Task: estimate the GW (G0W0 from r2SCAN) result for chalcopyrite CuBSe2.
Answer: theoretical energy band gap 2.10 eV

Q: What does N12-SX give for In4P2AsSb (I-4)?
A: The theoretical energy band gap is 0.84 eV.